Task: estimate the PBEsol result for Ag4PdNiSn2 [P-4m2] (+1.5% shear strain between [001] and [110]).
Answer: mean distance to the nearest neighbour 2.736 Å, shortest distance from Ag to its first shell of neighbours 2.761 Å and longest distance from Ag to its first shell of neighbours 3.035 Å

Task: estimate the PW91 result for chalcopyrite copper gallium telluride ((001) biaxial strain, ε = +1.6%).
Answer: volume 29.0 Å³/atom

Q: What does MACE-MPA-0 (machine-learned potential) give for TiCu [P-6m2, no. 187]?
A: The elastic constant C11 is 128.9 GPa, the elastic constant C12 is 153.9 GPa, the elastic constant C13 is 86.09 GPa, the elastic constant C33 is 188.0 GPa and the elastic constant C44 is 23.05 GPa.

Q: What does PBEsol give for CSi3O8 [C2/m, no. 12]?
A: The calculated band gap is 3.08 eV.

Task: estimate the r2SCAN result for chromium(II) fluoride [P2_1/c, no. 14] (uniaxially strained by +2.25% along [100], zero transverse strain).
Answer: electron effective mass 2.56 m_e

Q: What does HSE06@PBE give for magnesium chloride [Cmcm, no. 63]?
A: The calculated band gap is 4.97 eV.
As measured, MgCl2 (R-3m) has a band gap of 9.2 eV.

Task: estimate the r2SCAN+D3(BJ) result for Ga7AlP8 [P-4m2, no. 115] ((001) biaxial strain, ε = -2.4%).
Answer: volume 19.5 Å³/atom

Task: estimate the MACE-MPA-0 (machine-learned potential) result for MnMoPAs [P3m1, no. 156] (remark: not the ground state).
Answer: volume 14.2 Å³/atom

Task: estimate the PBE0@PBE result for NaLaHfSnO6 [I-4, no. 82].
Answer: calculated band gap 6.97 eV

Task: estimate the PBEsol result for yttrium oxytungstate [Cmce, no. 64] (remark: doubtful).
Answer: hole mass (harmonic mean over directions) 1.440 m_e

Q: What does rVV10 give for HfSnSe2Te2 [P2/m, no. 10]?
A: The formation energy is -0.58 eV/atom.

Q: What does PBEsol give for ZrTiCu2 [Cm] (+0.5% uniaxial strain along [001])?
A: The lattice constant a is 8.820 Å, the lattice constant b is 6.416 Å, the lattice constant c is 7.348 Å, the density is 7.261 g/cm³, the mean distance to the nearest neighbour is 2.639 Å and the shortest distance from Ti to its first shell of neighbours is 2.606 Å.

Task: estimate the GFN1-xTB (tight binding) result for W4S3Se5 [P3m1, no. 156] ((0001) biaxial strain, ε = -2%).
Answer: electron effective mass 0.59 m_e

Q: What does PBEsol give for RuCuAl2 [Amm2]?
A: The formation energy is -0.50 eV/atom.

Q: What does PBEsol give for GdCuInO4 [I4mm] (at 2 GPa)?
A: The magnetic moment is 1.00 μB/atom.

Q: What does LDA give for In3Al3P2Sb4 [P3m1, no. 156] (external pressure of 2 GPa)?
A: The calculated band gap is 0.00 eV.